Q: What does DFT (r2SCAN) give for Sr₂ZnPN in #11 (at a temperature of 600 K)?
A: The median mean free path Λ of thermal energy carriers is 15 nm, the median heat-carrier speed is 2.5 km/s and the thermal-conductivity-weighted median phonon lifetime is 5.2 ps.

Q: What does DFT (r2SCAN) give for Li₃LaBi₂ in #164 (at a temperature of 300 K)?
A: The median mean free path Λ of thermal energy carriers is 41 nm, the median heat-carrier speed is 1.7 km/s and the thermal-conductivity-weighted median phonon lifetime is 23 ps.

Q: What does r²SCAN+U give for Al2V2O7 in C2/c (at 600 K)?
A: The median mean free path Λ of thermal energy carriers is 2.7 nm, the median heat-carrier speed is 3.0 km/s and the thermal-conductivity-weighted median phonon lifetime is 0.94 ps.

Task: estimate the r²SCAN+rVV10 result for Cd₄Te₂SeS in #121 (at a temperature of 300 K).
Answer: median mean free path Λ of thermal energy carriers 98 nm, median heat-carrier speed 1.7 km/s and thermal-conductivity-weighted median phonon lifetime 59 ps

Q: What does DFT (r2SCAN) give for alpha-Si3N4 in P31c (at 600 K)?
A: The median mean free path Λ of thermal energy carriers is 230 nm, the median heat-carrier speed is 6.3 km/s and the thermal-conductivity-weighted median phonon lifetime is 32 ps.

Task: estimate the DFT (r2SCAN) result for YNiSb in #216 (at a temperature of 300 K).
Answer: median mean free path Λ of thermal energy carriers 24 nm, median heat-carrier speed 2.6 km/s and thermal-conductivity-weighted median phonon lifetime 9.3 ps

Q: What does DFT (r2SCAN) give for CsZnBP₂O₈ in #2 (at a temperature of 300 K)?
A: The median mean free path Λ of thermal energy carriers is 5.5 nm, the median heat-carrier speed is 2.0 km/s and the thermal-conductivity-weighted median phonon lifetime is 3.9 ps.

Q: What does r²SCAN+rVV10 give for strontium bromide (SrBr₂) in #85 (at a temperature of 300 K)?
A: The median mean free path Λ of thermal energy carriers is 6.9 nm, the median heat-carrier speed is 1.5 km/s and the thermal-conductivity-weighted median phonon lifetime is 4.5 ps.

Q: What does DFT (r2SCAN) give for GdCu2O4 in C2/c (at 600 K)?
A: The median mean free path Λ of thermal energy carriers is 40 nm, the median heat-carrier speed is 2.9 km/s and the thermal-conductivity-weighted median phonon lifetime is 11 ps.

Task: estimate the DFT (r2SCAN) result for Ca₃SeS₂ in #164 (at a temperature of 600 K).
Answer: median mean free path Λ of thermal energy carriers 12 nm, median heat-carrier speed 2.7 km/s and thermal-conductivity-weighted median phonon lifetime 4.5 ps

Task: estimate the r²SCAN+rVV10 result for Pt₂IrO₆ in #12 (at a temperature of 300 K).
Answer: median mean free path Λ of thermal energy carriers 150 nm, median heat-carrier speed 4.0 km/s and thermal-conductivity-weighted median phonon lifetime 36 ps

Task: estimate the DFT (r2SCAN) result for fergusonite lanthanum niobate in #15 (at a temperature of 600 K).
Answer: median mean free path Λ of thermal energy carriers 1.8 nm, median heat-carrier speed 2.8 km/s and thermal-conductivity-weighted median phonon lifetime 0.86 ps

Q: What does DFT (r2SCAN) give for RuP₃O₉ in #2 (at a temperature of 600 K)?
A: The median mean free path Λ of thermal energy carriers is 13 nm, the median heat-carrier speed is 3.0 km/s and the thermal-conductivity-weighted median phonon lifetime is 4.6 ps.

Task: estimate the DFT (r2SCAN) result for ScGaO₃ in #148 (at a temperature of 300 K).
Answer: median mean free path Λ of thermal energy carriers 54 nm, median heat-carrier speed 4.3 km/s and thermal-conductivity-weighted median phonon lifetime 10 ps

Q: What does DFT (r2SCAN) give for Eu₂(CN₂)Cl₂ in #12 (at a temperature of 300 K)?
A: The median mean free path Λ of thermal energy carriers is 31 nm, the median heat-carrier speed is 1.9 km/s and the thermal-conductivity-weighted median phonon lifetime is 15 ps.

Task: estimate the r²SCAN+U result for Fr₂Ti₂O₅ in #12 (at a temperature of 300 K).
Answer: median mean free path Λ of thermal energy carriers 7.7 nm, median heat-carrier speed 1.9 km/s and thermal-conductivity-weighted median phonon lifetime 7.2 ps

Q: What does r²SCAN+U give for Li3Fe2(PO4)3 in R-3 (at 300 K)?
A: The median mean free path Λ of thermal energy carriers is 31 nm, the median heat-carrier speed is 3.7 km/s and the thermal-conductivity-weighted median phonon lifetime is 6.7 ps.

Q: What does DFT (r2SCAN) give for Sr2HoNbO6 in P21/c (at 300 K)?
A: The median mean free path Λ of thermal energy carriers is 20 nm, the median heat-carrier speed is 2.8 km/s and the thermal-conductivity-weighted median phonon lifetime is 6.8 ps.

Task: estimate the DFT (r2SCAN) result for BaNd₂PdO₅ in #127 (at a temperature of 600 K).
Answer: median mean free path Λ of thermal energy carriers 4.6 nm, median heat-carrier speed 2.4 km/s and thermal-conductivity-weighted median phonon lifetime 1.9 ps

Q: What does DFT (r2SCAN) give for face-centered cubic iridium (at a temperature of 600 K)?
A: The median mean free path Λ of thermal energy carriers is 23 nm, the median heat-carrier speed is 2.1 km/s and the thermal-conductivity-weighted median phonon lifetime is 9.2 ps.

Task: estimate the DFT (r2SCAN) result for Sr₃LaRhO₆ in #167 (at a temperature of 600 K).
Answer: median mean free path Λ of thermal energy carriers 9.0 nm, median heat-carrier speed 2.7 km/s and thermal-conductivity-weighted median phonon lifetime 3.0 ps

Task: estimate the r²SCAN+U result for Fe(SeO3)F in P21/c (at 300 K).
Answer: median mean free path Λ of thermal energy carriers 44 nm, median heat-carrier speed 2.6 km/s and thermal-conductivity-weighted median phonon lifetime 13 ps

Task: estimate the r²SCAN+rVV10 result for In₂TeSe in #187 (at a temperature of 300 K).
Answer: median mean free path Λ of thermal energy carriers 64 nm, median heat-carrier speed 1.5 km/s and thermal-conductivity-weighted median phonon lifetime 38 ps

Task: estimate the DFT (r2SCAN) result for Cu2CoSnSe4 in I-42m (at 300 K).
Answer: median mean free path Λ of thermal energy carriers 170 nm, median heat-carrier speed 2.2 km/s and thermal-conductivity-weighted median phonon lifetime 61 ps